DFT results

[RPBE ΔSCF on r²SCAN+rVV10 geometries] CoSi2(111) without adsorbates, its outer trilayer consisting of one Co plane between two Si planes, Co atom (bonded to 3 C and N, and to Si of the surface) of intact adsorbed Co(CO)3(NO), coverage 0.91 per nm² (remark: its lab check passed, but had no case like this; at best metastable, as a reacted form is lower; less sure for a transition metal in a compound): Co 2p3/2 CLS relative to the substrate component = 1.24 eV
[RPBE ΔSCF on r²SCAN+rVV10 geometries] uncovered (0001) face of cobalt, surface Co atom (bonded to 9 Co, and to C and Pt of the adsorbate; 0.2 Å above the adsorbate-free surface's top heavy atom; one of 2 alike) beside reacted Pt(MeCp)Me3 (split into C7H10Pt (on Co) and 2 × CH3 (on Co)), coverage 1.19 per nm² (remark: its lab check passed, but had no case like this; other products may be lower; about the mean of a spin-split line): Co 2p3/2 CLS relative to the substrate component = -0.16 eV
[RPBE ΔSCF on r²SCAN+rVV10 geometries] Ir(111) with one fcc-bound O atom per four top-layer Ir atoms (2×2 periodicity), Co atom (in C10H10Co2O4; bonded to 5 C and Co) of reacted dicobalt hexacarbonyl tert-butylacetylene (split into C10H10Co2O4 (on Ir), CO (on Ir and O) and CO2 (with O from the slab, with no bond to the surface)), coverage 0.98 per nm² (remark: not checked against measurements; other products may be lower; less sure for a transition metal in a compound): core-level Co 2p3/2 binding-energy shift (relative to Co bonded to 5 C and Co in gaseous CCTBA, after adding the adsorbate-free surface's work function) = -2.27 eV
[r²SCAN ΔSCF on r²SCAN+rVV10 geometries] uncovered (111) face of rhodium, Co atom (in C2CoNO3; bonded to N and 2 C, and to 3 Rh of the surface) of reacted Co(CO)3(NO) (split into C2CoNO3 (on Rh) and CO (on Rh)), coverage 1.01 per nm² (remark: not checked against measurements; other products may be lower; less sure for a transition metal in a compound): Co 2p3/2 core-level shift relative to Co bonded to N and 3 C in gas-phase Co(CO)3(NO), with the work function of the adsorbate-free surface added = -3.58 eV, initial-state part of the Co 2p3/2 shift (relative to Co bonded to N and 3 C in gaseous Co(CO)3(NO), after adding the adsorbate-free surface's work function) = -0.79 eV, final-state (screening) part of the Co 2p3/2 shift (relative to Co bonded to N and 3 C in gaseous Co(CO)3(NO), after adding the adsorbate-free surface's work function) = -2.79 eV